DFT results

Formula & Space group & System & Functional & Result \\
\hline
In5Sn2Bi4 & P2/m, No. 10 & - & PBEsol & density of electronic states g(E) within roughly 0.4 eV on either side of the Fermi level 0.501 states/eV per atom \\
ordered MoSe0.5Te1.5 & P2/m, No. 10 & two-dimensional crystal, 4-layer & rVV10 & hole conductivity effective mass (directional harmonic mean) 1.719 m_e \\